Calculated properties

NbRbTeO₆ [Imma] by r2SCAN -> bulk modulus B 124 GPa
Ti3WGe4Sb4 [P4mm], (001) surface, slab: large by RPBE -> RPBE adsorption energy of H -0.11 eV, energy of adsorption of OH (GGA-RPBE) 0.18 eV, ΔE(*H) − ΔE(*OH) (GGA-RPBE) -0.29 eV